DFT results

| compound | symmetry | case | functional | remark | work function Φ [eV] | experiment |
|---|---|---|---|---|---|---|
| δ-WN | - | (11-20) slab, 5.7 Å film | r²SCAN | doubtful | 4.60 | WN (phase not stated): work function 5 eV |
| orthorhombic ordered TaAs0.5P0.5 | No. 44 | (010) slab, 5.1 Å film | PW91 | - | 4.53 | - |
| Ru | - | (111) thin film, about 11 Å thick, with Cu for the outermost Ru | GGA-PBEsol | - | 4.83 | - |
| WMoTe3S | - | sheet | HSE | doubtful: this k-mesh is coarse for a metal | 5.13 | - |